Task: estimate the WC result for Mg2 Te3 Zn1 (P3̄m1, trigonal) (remark: doubtful: it includes the strain energy of another functional's geometry).
Answer: formation energy from the elements -0.58 eV atom⁻¹

Task: estimate the RPA@r2SCAN result for B2 Os1 (P6₃/mmc, hexagonal).
Answer: formation energy from the elements -0.17 eV atom⁻¹

Q: What does r2SCAN+rVV10+SOC give for Ag1 Cl6 Cs1 Fr1 Sc1 (F4̄3m, cubic)?
A: The formation energy from the elements is -2.17 eV atom⁻¹.

Q: What does DFT (LDA) give for MgAs2 (I4122)?
A: The formation energy from the elements is -0.31 eV atom⁻¹.

Q: What does PET-OMat-S (machine-learned potential) give for As1 K1 Li2 (Pmmn, orthorhombic)?
A: The formation energy from the elements is -0.59 eV atom⁻¹.

Q: What does DFT (PBEsol) give for As1 Ga4 Sb3 (P3m1, trigonal)?
A: The formation energy from the elements is -0.14 eV atom⁻¹.

Q: What does DFT (PBEsol) give for Cd5Se4Te (C2/m)?
A: The formation energy from the elements is -0.42 eV atom⁻¹.

Task: estimate the r2SCAN+SOC result for Ba1 Mg1 Se4 Ti1 (P4/nbm, tetragonal) (remark: doubtful: it includes the strain energy of another functional's geometry).
Answer: formation energy from the elements -1.64 eV atom⁻¹

Task: estimate the PET-OMat-S (machine-learned potential) result for Au1 Pt1 Ru1 V1 (Pmmm, orthorhombic).
Answer: formation energy from the elements -0.09 eV atom⁻¹

Q: What does DFT (LDA) give for Cd1 Ge2 Mg1 P4 (I4̄, tetragonal)?
A: The formation energy from the elements is -0.20 eV atom⁻¹.

Q: What does hybrid DFT (HSE06) give for Li1 O4 Sb1 Zn1 (I4̄, tetragonal)?
A: The formation energy from the elements is -1.48 eV atom⁻¹.

Task: estimate the DFT (PBEsol) result for Ba2GeTe4 (P21/m).
Answer: formation energy from the elements -1.02 eV atom⁻¹